Simulation summary

orthorhombic AlGe$_2$AsO$_8$ (Immm), temperature: 300, grain: 20
functional: r2SCAN
c-axis lattice thermal conductivity at 300 K from the Boltzmann transport equation with r2SCAN: 39.42 W/(m·K)

orthorhombic ScAsS$_3$ (Pnma)
functional: r2SCAN
volume: 21.2 Å³ per atom

rhombohedral ZnInGaSnO$_6$ (R3)
functional: HSE06
volume: 11.1 Å³ per atom

trigonal Li$_2$ZrBi$_2$ (P-3m1)
functional: r2SCAN
formation energy per atom: -0.50 eV atom⁻¹

orthorhombic SrCu$_2$Ge$_2$O$_7$ (Pnma)
functional: r²SCAN+U
mass density: 5.00 g cm⁻³

rhombohedral Ba$_8$Bi$_7$NiO$_{24}$ (R-3)
functional: r2SCAN
maximum local magnetic moment: 1.54 μB
spontaneous magnetization: 0.00 T
spin polarization ratio at the Fermi energy (absolute value): 0.00 %
energy advantage of parallel spin alignment over the best alternative arrangement: -5 meV per magnetic atom

η-MgZn$_2$
functional: r2SCAN
mass density: 5.38 g cm⁻³
decomposition energy (negative if stable): -21 meV atom⁻¹
cohesive energy of the solid: 1.71 eV atom⁻¹
density of states at the Fermi level: 0.21 per eV per atom
experiment: MgZn2 (η', distorted Ni2In (B8_2) type, P21/m): density 4.34 g/cm³ (density from lattice constants, precipitate in Al-Zn-Mg alloy, electron diffraction)

tetragonal magnesium indium telluride (MgIn$_2$Te$_4$) (I-4)
functional: r²SCAN+rVV10 with the gap of HSE06, with independent particles
film k at 248 nm: 1.92
refractive index n of the film at 248 nm: 2.81

Cs2Au (I4/mmm), (107) surface
functional: r²SCAN+rVV10
work function: 1.95 eV

cubic rubidium auride (RbAu) (Fm-3m), (100) slab
functional: r²SCAN+rVV10
surface energy γ: 0.19 J/m^2

Cu2ZnAl (P-3m1)
functional: PBEsol
shear modulus: 54 GPa
Young's modulus (Y): 141 GPa

Co2NiB (Pnma)
functional: r2SCAN
formation energy per atom: -0.14 eV atom⁻¹

orthorhombic RhWO$_4$ (Cmmm), temperature: 300
functional: Boltzmann equation in r²SCAN+U
remark: without scattering by spins
isotropically averaged lattice contribution to the thermal conductivity at 300 K (DFT+U, r2SCAN functional): 41.8 W/(m·K)
r2SCAN+U BTE phonon thermal conductivity κ$_{ph}$ in the direction of poorest heat conduction at 300 K: 22.47 W/(m·K)
ratio of maximum to minimum directional lattice thermal conductivity at 300 K from the Boltzmann transport equation with r2SCAN+U: 3.32

rhombohedral ThZr$_6$Ni$_7$In$_3$PbBi$_3$ (R3)
functional: HSE06
computed band gap E$_g$: 0.48 eV

cubic RbNa$_2$As (Fm-3m)
functional: HSE06
computed band gap E$_g$: 1.24 eV

monoclinic NdHf$_3$S$_6$ (C2/m)
functional: r²SCAN+rVV10
spectral width of the transparent region above the lowest plasmon frequency: 0.00 eV
hyperbolic bandwidth: 0.78 eV
chroma: 16
CIELAB lightness: 48
color coordinate a*: 13
b* component in CIE L*a*b* color space: -10